Calculated properties

Task: estimate the PET-OMat-S (machine-learned potential) result for monoclinic Zn$_5$Pd$_5$Zr$_2$ (space group Cm, no. 8) ((001)-plane biaxial strain: -1.6%).
Answer: atomic volume 16 Å³/atom

Task: estimate the PET-OMat-S+D3(BJ) (machine-learned potential) result for rhombohedral Mg$_2$AsCl (space group R3m, no. 160) ((0001)-plane biaxial strain: +1.5%).
Answer: atomic volume 26 Å³/atom

Q: What does PBE+U give for monoclinic MnCrLi$_2$O$_4$ (space group C2/c, no. 15)?
A: The lattice parameter along the a axis is 8.188 Å, the cell parameter along the b axis is 8.289 Å, the unit cell dimension c is 5.965 Å and the interaxial angle β in the conventional cell is 132.4 °.

Q: What does GGA-PBE give for hexagonal Pt$_2$Si$_3$ (space group P6$_3$/mmc, no. 194) ((0001)-plane biaxial strain: +1.6%)?
A: The average DOS within approximately ±0.2 eV of the Fermi level is 0.317 states/eV per atom, the ΔE vs. the undeformed cell is 7.951 meV/atom and the average in-plane stress (tensile positive) is 4.773 GPa.